freestanding (011)-oriented monoclinic Hf0.5Zr0.5O2 (P21/c) thin film with a thickness of 8 cation layers, 1 × (2 N replacing 3 O) per 38 Å² on each of the two faces, Hf planes alternating with Zr planes / r2SCAN on r2SCAN+rVV10 geometries (remark: not checked against measurements) / surface energy γ (mean of both faces, relative to the crystal and free NH3 and H2O at 0 K): 3.73 J/m^2 / E_form referenced to monoclinic P21/c bulk and free molecular NH3 and H2O at 0 K: 1093.1 meV per cation / ΔE per 3 O → 2 N substitution (vs. bare film, NH3 in, H2O out, negative if favorable): 4.835 eV / absolute vacuum-level difference between the two surfaces: 0.04 eV